{"formula": "Mg3YCu4", "sg": "P4/mmm", "xc": "LDA", "DOS within ~0.2 eV of EF [states/eV per atom]": 0.496}